Within v2-sregTM, Zn substituting for Ni in ScNi4Au [F-43m] (25% Zn) is found to have a DOS within ~0.4 eV of EF of 0.603 states/eV per atom. Se substituting for P in BaGaP2O8 [C2/m] (1 in 8) was studied in r2SCAN+D4 (remark: doubtful: the average over energy may be far from the value at the Fermi level itself, and can even change the other way), where its DOS within ~0.4 eV of EF equals 0.607 states/eV per atom. The point defect As_Se (site 3 of 4) in trigonal NbWS2Se2 [P3m1] (site fraction 1/16) was studied in DFT (r2SCAN) (remark: doubtful: the cells may differ in a second way, such as a distortion that only some of them made, so their differences needn't come from the stated change), where its DOS within ~0.4 eV of EF equals 0.366 states/eV per atom. Within v2-sregTM, Pb substituting for Ag in Y2PdAg [Fm-3m] (25% Pb) is found to have a DOS within ~0.4 eV of EF of 0.751 states/eV per atom. The point defect Sb_P (8-fold site) in triclinic La2Cu2P3 [P-1] (site fraction 1/12) was studied in DFT (LDA), where its DOS within ~0.4 eV of EF equals 0.176 states/eV per atom. Within HSEsol, the point defect Cd_In (14-fold site) in tetragonal SrSc2In3 [P4/mmm] (site fraction 1/12) is found to have a DOS within ~0.4 eV of EF of 0.487 states/eV per atom. The point defect Cd_In in hexagonal Ti2InN [P63/mmc] (site fraction 1/8) was studied in DFT (LDA), where its DOS within ~0.4 eV of EF equals 0.525 states/eV per atom. Within DFT (LDA), the point defect Ba_Ca (18-fold site) in triclinic Ca3Mg7In4 [P-1] (site fraction 1/6) is found to have a DOS within ~0.4 eV of EF of 0.513 states/eV per atom. NbMo3As6 [Cm] was studied in optB88-vdW, where its DOS within ~0.4 eV of EF equals 0.441 states/eV per atom. trigonal Y3Ir2AgIn3 [P31m] was studied in DFT-PBEsol, where its DOS within ~0.4 eV of EF equals 0.600 states/eV per atom. Within MS1, a neutral U-on-Zn antisite in UNi4Zn [F-43m] (24-atom cell) is found to have a DOS within ~0.4 eV of EF of 1.195 states/eV per atom, a spin polarization near EF of 23.29 %, a total spin magnetic moment of the cell of 7.019 μB and a maximum spin magnetic moment on a single atom of 1.700 μB. The point defect Ir_Cu in cubic Cu3AsS4 [P-43m] (site fraction 1/12) was studied in r2SCAN+SOC, where its DOS within ~0.4 eV of EF equals 0.340 states/eV per atom. Within DFT (r2SCAN), the point defect Cd_In in tetragonal Ba2Zn4InGe3 [P-4m2] (site fraction 1/4) is found to have a DOS within ~0.4 eV of EF of 0.278 states/eV per atom. The point defect V_Ni× in cubic NiAu7 [Fm-3m] (32-atom simulation cell) was studied in hybrid DFT (HSE06) (remark: doubtful: the average over energy may be far from the value at the Fermi level itself, and can even change the other way), where its DOS within ~0.4 eV of EF equals 0.294 states/eV per atom. Within hybrid DFT (HSE06), Y2Sc2GeBiTe2 [P2/m] is found to have a DOS within ~0.4 eV of EF of 0.287 states/eV per atom, a Voigt–Reuss–Hill shear modulus of 40.06 GPa, a Young's modulus (Voigt–Reuss–Hill average) of 99.54 GPa, a mixing energy relative to Sc4GeBiTe2 and Y4GeBiTe2 in the P2/m structure of 40.21 meV atom⁻¹, a νH of 0.242 and a polycrystalline longitudinal elastic wave velocity vl of 4.368 km/s. Within r2SCAN+D3(BJ), the point defect Ca_Ba in tetragonal Ba2Sr2Zn [I4/mmm] (dopant: Ca, 10%) is found to have a DOS within ~0.4 eV of EF of 1.074 states/eV per atom. RuGa2Al6 [P31m] was studied in vdW-DF-cx, where its DOS within ~0.4 eV of EF equals 0.288 states/eV per atom. Within r2SCAN+rVV10+SOC, the point defect Cd_Ru in rutile ruthenium(IV) oxide (dopant: Cd, 6.25%) is found to have a DOS within ~0.4 eV of EF of 0.585 states/eV per atom. Within r2SCAN+SOC, the point defect Sc_Rh× (14-fold site) in rhombohedral ScRh4Ga3 [R-3m] (32-atom simulation cell) is found to have a DOS within ~0.4 eV of EF of 0.359 states/eV per atom. The point defect Sn_In (site 2 of 2) in tetragonal Sc12ZrIn3 [P4/mmm] (site fraction 1/6) was studied in r2SCAN+D3(BJ)-ATM, where its DOS within ~0.4 eV of EF equals 1.343 states/eV per atom. The point defect Mg_Al in purple plague (AuAl2) (dopant: Mg, 3.12%) was studied in hybrid DFT (HSE06) (remark: doubtful), where its DOS within ~0.4 eV of EF equals 0.307 states/eV per atom. Within DFT (r2SCAN), the point defect Au_Hf× in hexagonal HfAuAl [P-6m2] (36-atom simulation cell) is found to have a DOS within ~0.4 eV of EF of 0.463 states/eV per atom. tetragonal Mn2AlSi [P4/mmm] was studied in DFT-PBEsol, where its DOS within ~0.4 eV of EF equals 0.914 states/eV per atom, its spin polarization near EF equals -56.77 % and its maximum spin magnetic moment on a single atom equals 1.243 μB. tetragonal RhCo8S8 [I4/mmm] was studied in DFT (LDA), where its DOS within ~0.4 eV of EF equals 0.442 states/eV per atom.